tetragonal AGS
functional: r²SCAN+D4
formation energy: -0.64 eV per atom
experimental value: formation enthalpy -302.8 kJ/mol, or -0.7846 eV/atom (298 K, EMF)